Calculated properties

Crystal & Symmetry & System & measured & Method & Remark & Calculated minimum direct band gap [eV] \\
\hline
hexagonal cadmium selenide & - & at p = 2 GPa & CdSe (α, P63mc) at ambient pressure: band gap = 1.74 eV (298 K) & HSE06@PBE & - & 1.480 \\
KNa$_{4}$I$_{5}$ & #71 & - & - & DD-RSH-CAM & - & 5.990 \\
SnHgK$_{2}$Se$_{4}$ & #121 & at p = 2 GPa & - & MVS & - & 2.752 \\
TiZr$_{2}$HfO$_{8}$ & #44 & - & - & HSE12 & - & 4.867 \\
Zn$_{2}$CdTe$_{3}$ & #9 & -0.75% biaxial strain parallel to (001) & - & DD-RSH-CAM & - & 2.296 \\
CdMgTe$_{2}$ & #115 & +2.4% biaxial strain parallel to (001) & - & GW (G0W0 from r2SCAN) & - & 2.527 \\
TlCs$_{4}$I$_{4}$Cl & #79 & +0.8% strain applied along the [100] axis & - & PBEsol & - & 3.753 \\
KSrRhH6 & F-43m & +3% biaxial strain in the (110) plane & - & HSE06 & - & 4.349 \\
BiLiH$_{6}$ & #149 & - & - & HSE06 & doubtful & 0.532 \\
MgCaSbH & #129 & constrained to the CaMgBiH lattice & - & rMGGAC & - & 1.814 \\
CaSrO$_{2}$ & #141 & - & - & DD-r2SCANH & - & 6.144 \\
orthorhombic cadmium stannate & - & - & - & DD-r2SCANH & - & 2.865 \\